First-principles data

Crystal & Space group & Case & Method & Remark & Result \\
\hline
beta-Ga2O3 & C2/m & C on O's site next to a vacancy of O, charge +1, spin 1/2, on the O site with 3 Ga at a mean 1.91 Å and the O site with 4 Ga at a mean 2.01 Å, about Cs symmetry, nucleus: Ga with 4 O at 1.88 to 2.17 Å and 1 C at 1.91 Å, 1.91 Å from the atom with the most spin, mean of 2 alike & HSE06 & this charge is never the stable one; the isotropic part lacks core polarization & principal ⁶⁹Ga hyperfine value (smallest in size) -195 MHz; principal ⁶⁹Ga hyperfine value (middle in size) -205 MHz; principal ⁶⁹Ga hyperfine value (largest in size) -210 MHz \\
zincblende GaN with 50% In cation substitution & - & unstressed, disorder represented by a single Ga$_{24}$In$_{24}$N$_{48}$ quasirandom cell & HSE06 on r2SCAN+rVV10 geometries & this method missed its lab check & computed band gap (counting any defect levels) 1.51 eV \\
Ti at the symmetric (11$\bar{2}$4)[1$\bar{1}$00] tilt GB in Ru (hcp) & - & sitting substitutionally on Ru positions, solute excess counted as 1.55 solute atoms per nm² & PBEsol + Landauer transport & the same calculation in r2SCAN missed its lab check on pure metals' clean boundaries; may not be converged & specific resistance added to the clean boundary's -0.020 fΩ m²; specific resistance 0.721 fΩ m²; mean electron reflection probability 55.8 %; Landauer conductance per area 0.7746 ×10¹⁵ S/m² \\
interstitial H in amorphous Ga-Zn oxide (Ga:Zn = 1:5) & - & charge 0, with H bonded to Zn at 1.77 Å, Zn at 1.83 Å, and 2.49 Å from the nearest O & r²SCAN & a learned potential made the glass & Bader charge of H -0.25 e \\
cubic Mo (molybdenum) & Im$\bar{3}$m & interstitial Cl, additional low-lying site, Cl in 6-fold Mo coordination, offset by 1.58 Å from the nearest unrelaxed Mo position & PBEsol on rescaled r2SCAN geometries & not checked against measurements & relative energy (above r2SCAN's most stable site, which has Cl next to 4 Mo; without zero-point energy) 0.11 eV \\
CO on clean Si(100)-p(2×2) with buckled dimers & - & molecular adsorption, coverage 0.85 nm⁻² & ωB97M-V//r2SCAN+rVV10 & the same calculation in r2SCAN+rVV10 missed its lab check & adsorption energy (negative if bound) -0.74 eV \\
low-density amorphous InGaZnO$_4$ (5.24 g/cm³) & - & O atom (bonded to 4 In; 3.67 Å from the defect) at interstitial H (charge +1; as a hydroxyl; nearest metals Zn at 2.4 Å, Zn at 2.4 Å, In at 2.7 Å, In at 2.7 Å and In at 2.7 Å) & LAK on r2SCAN geometries & such values missed their lab check; a learned potential made the glass & quadrupole coupling C_Q of ¹⁷O -0.94 MHz \\
CH$_2$NC(CH$_2$)N(a) → CH$_2$CN(a) + CH$_2$N(a) at the Si-terminated NiSi$_2$(111) surface & - & - & harmonic transition-state theory on RPBE//rev-vdW-DF2 & - & log10 of the forward rate constant in s⁻¹ (200 °C) 9.4; log10 of the forward rate constant in s⁻¹ (300 °C) 10.3; log10 of the forward rate constant in s⁻¹ (400 °C) 10.9; log10 of the backward rate constant in s⁻¹ (300 °C, per site at unit coverages) 7.5 \\
one CH4 molecule on free-standing monolayer h-BN with a triangular nine-atom hole (six B and three N) whose 9 rim atoms each carry one H & - & at the TS for diffusion through the layer & r2SCAN+rVV10 & within the noise & harmonic wavenumber of the guest with the sheet held still (13th highest mode) 78 cm-1; harmonic wavenumber of the guest with the sheet held still (14th highest mode) 59 cm-1 \\
bare (111) face of copper & - & reaction SiMe(NMe2)3 → C7H20N3Si* + H* (by C-H scission; SiMe(NMe2)3 = tris(dimethylamino)(methyl)silane), 10 Pa gas pressure, 0.88 nm² cell & transition-state theory on r2SCAN+rVV10 & this method missed its lab check on sticking probabilities & Arrhenius activation energy of the reaction from the adsorbed state (250 °C) 0.77 eV; log10 of the prefactor of the reaction from the adsorbed state in s⁻¹ (250 °C) 14.6; log10 of the rate constant of the reaction from the adsorbed state in s⁻¹ (250 °C) 7.2; log10 of the reverse rate constant in s⁻¹ (250 °C) 8.2; log10 of the reaction probability per collision (250 °C) -4.4 \\
SiO$_2$(0001) (α-quartz, 9.7 geminal silanols/nm²) & - & F atom (in CF2; bonded to C; one of 2 alike) of reacted CF2 (turned into CHF2O (with OH from the slab, on Si)), areal coverage of 0.70 per square nanometer & r2SCAN ΔSCF on r2SCAN+rVV10 geometries & not checked against measurements; other products may be lower & core-level F 1s binding-energy shift (relative to F bonded to C in gaseous CF2) -3.11 eV; initial-state part of the F 1s shift (relative to F bonded to C in gaseous CF2) -1.66 eV; final-state (screening) part of the F 1s shift (relative to F bonded to C in gaseous CF2) -1.45 eV \\
AlN(0001), with NH2 on three in four of the top Al atoms and NH3 on the rest & - & band of the less bonded N-H stretch of hydrogen-bonded NH2 bonded to Al (3 modes per cell), 1.0 nm² cell & rev-vdW-DF2 & the slab has an unscreened polarization field & mean length of the stretching bonds 1.023 Å \\